First-principles data

tetragonal YCuAuGe$_{2}$ (space group I$\bar{4}$m2, tetragonal) / DFT (r2SCAN) / mean Bader atomic volume of yttrium 16.2 Å^3 / mean Bader atomic volume of copper 14.1 Å^3 / mean Bader atomic volume of gold 22.4 Å^3 / mean Bader atomic volume of germanium 19.1 Å^3
monoclinic LaMoN$_{3}$ (space group P2$_{1}$/m, monoclinic) / DFT (r2SCAN) / mean Bader atomic volume of lanthanum 20.9 Å^3 / mean Bader atomic volume of molybdenum 11.4 Å^3 / mean Bader atomic volume of nitrogen 17.4 Å^3